DFT results

Compound & System & Method & Remark & Result \\
\hline
a free-standing (011) film of 8 cation layers cut from polar orthorhombic (Pca21) ZrO2 & polar axis c, with 1 × (O replaced by N on the positive face and O replaced by F on the negative face) per 38 Å² cell & r2SCAN+rVV10 & the same calculation in HSE06 missed its lab check; the k-mesh can miss a band edge & ionisation energy (from the bulk band edge, polarization's positive face) 6.43 eV; ionisation energy (from the bulk band edge, polarization's negative face) 6.45 eV \\
amorphous InGaZnO4 of low density (5.53 g/cm³) & In atom (with a share of the trapped electrons; neighbours O at 2.13, 2.19, 2.20 and 2.31 Å; nearest metal Zn at 2.52 Å; 3.7 Å from the defect) at an O vacancy holding one H (charge -1; as H on metal; the missing O was bonded to 1 In, 2 Ga and 1 Zn; nearest metals Ga at 1.8 Å, In at 2.5 Å, Ga at 2.5 Å, Zn at 2.7 Å and Zn at 2.9 Å) & DFT-r2SCAN & a learned potential made the glass; it may ionize in a larger cell; metals trap two of the electrons, and in HSE06 such forms are almost never as stable as charge +1; includes a lasting rearrangement of the glass & gain of s electrons in the atom's sphere (relative to the same atom without the defect) 0.20 \\
amorphous form of Ga2O3 & O atom (bonded to 3 Ga at 1.89 to 1.93 Å), quenched structure 3, no defects & r2SCAN with semicore states & such values missed their lab check; a learned potential made the glass & quadrupole coupling C_Q of ¹⁷O 6.13 MHz \\
organosilicate glass (SiCOH) with two methyl groups to three Si (modelled as Si27C18O45H54) & reaction Si-O + H2 → Si-H + H-O of one molecule with one Si-O bond, at one 1.63 Å bond picked for a low transition state, with the attacked Si bonded to 3 O and 1 C, and the leaving O to 2 Si at an angle of 134° to the bond & PBE0-D3(BJ) on r2SCAN+rVV10 geometries & the same calculation in r2SCAN+rVV10 missed its lab check on reaction energies; the glass is a bond-switching model & reaction energy (from the free gas and the empty glass, negative if favourable) 1.10 eV \\
amorphous Zr2Al2O7 network & one He atom, bottleneck of one cell, ring = 3 Al + 1 Zr + 4 O, d(bottleneck center–nearest atom) = 1.66 Å in the unperturbed host, guest–host d_min = 1.97 Å for He···O & r2SCAN+rVV10 & a learned potential made the glass & length of the hop over the barrier 4.3 Å; largest net move of an atom of the glass in the hop over the barrier 0.2 Å; barrier of that single hop from its shallower side (at coarser settings) 0.82 eV; barrier of that single hop from its deeper side (at coarser settings) 0.95 eV \\
gaseous N,N'-dimethyl-2,4-pentanediimine (enamine) (Hnacnac) & C atom (bonded to N and 2 C; C-N 1.34 Å, C-C 1.38 to 1.50 Å), isolated molecule & RPBE ΔSCF on r2SCAN+rVV10 geometries & - & core-level C 1s binding energy (from the vacuum level, calibrated to one measured line) 290.86 eV; core-level C 1s binding-energy shift (relative to C bonded to 4 H in gaseous CH4) 0.02 eV \\
pristine Ru(0001) & Ta atom (bonded to 5 F, and to Ru of the surface) of intact adsorbed TaF5, surface coverage 0.99 nm⁻² & r2SCAN+rVV10 & - & shortest bond length Ta-F 1.87 Å; longest bond length Ta-F 2.00 Å; bond length Ta-Ru (to the surface) 2.69 Å; height above the adsorbate-free surface's top heavy atom 2.5 Å \\
seventh intermediate in the aqueous cleavage of the Si-N bond of Si(NH2)2F-NHSiH3 (a cluster model of silicon nitride) by H2O2 (keeping its O-O bond) & 3 further explicit waters, etchant at 1 mol/L, associative path; at this point: adduct & ωB97M-V/SMD//B3LYP-D4 & - & Si-N Wiberg bond order (bond to the leaving group) 0.42; intrinsic atomic orbital charge on the central Si 1.78 e; intrinsic atomic orbital charge on the leaving N -0.92 e \\